Co (0001)–1L-HfS2 interface
functional: r2SCAN+rVV10
energy per unit area to separate the interface into unrelaxed slabs: 1.154 J/m^2
equilibrium interlayer distance deq: 2.136 Å
contact work function: 5.190 eV
E_vac(with sheet) − E_vac(without sheet): -0.127 eV

cubic CuI (100) on tetragonal InGaAs2 (001) [zincblende (100)], coincidence cell 4
functional: r2SCAN+rVV10 with HSE06 band edges
remark: not checked against measurements
valence-band edge of CuI above that of InGaAs2: 0.03 eV
conduction-band edge of CuI above that of InGaAs2: 2.03 eV

amorphous Mg0.9Sc0.1O1.05 on GaN
functional: r²SCAN
remark: a learned potential made the glass
mass density of the insulator: 2.980 g cm⁻³
optical dielectric constant of the insulator: 3.023

4H-SiC with a Ta0.8La0.2O2.3 overlayer
functional: r2SCAN with hybrid band edges
remark: a learned potential made the glass
valence-band edge of 4H-SiC above that of Ta0.8La0.2O2.3: 2.09 eV

NiTe2–1L-MoSi2N4 interface
functional: r2SCAN+rVV10 with HSE06 band edges
remark: this method failed a lab check: a barrier's change between two contacts, against spectra
φBn: 0.958 eV
φBp: 1.419 eV

hexagonal NaO (10-10)/chalcopyrite AgGaTe2 (110)
functional: r2SCAN+rVV10
work of separation W_sep: 0.93 J/m^2
shortest interatomic distance across the interface: 1.93 Å
interfacial dipole: -2.27 eV

AlN (10-10) contacted by Mg2Y
functional: r2SCAN with HSE06 band edges
remark: this method failed its lab check
φBn: 2.14 eV
φBp: 3.47 eV

Nb3Au on CdS(0001)
functional: r²SCAN
interface energy: -0.26 J/m^2